We ran r²SCAN+rVV10 on a surface C atom (bonded to 3 C, and to C of the adsorbate; 0.1 Å above the adsorbate-free surface's top heavy atom) beside intact adsorbed acetic acid on clean diamond(100)-(2×1) surface with symmetric dimers (coverage 0.99 per nm²) (remark: a lower magnetic state wasn't used; at best metastable, as a reacted form is lower) and found that its shortest C-C bond distance is 1.53 Å, its longest C–C bond is 1.56 Å and its C–C bond distance to the adsorbed species is 1.59 Å.
We ran r²SCAN+rVV10 on a C atom (in C11H19O2; bonded to 4 C; one of 2 alike) of reacted 2,2,6,6-tetramethyl-3,5-heptanedione (enol) (split into C11H19O2 (on Hf) and H (on O)) on monoclinic HfO₂(1̄11) hydroxylated to 2.3 bridged and 2.3 terminal OH groups/nm² (coverage 0.57 per nm²) (remark: other products may be lower) and found that its shortest C-C bond distance is 1.53 Å, its longest C–C bond is 1.54 Å and its height h above the top non-H atom of the adsorbate-free slab is 2.5 Å.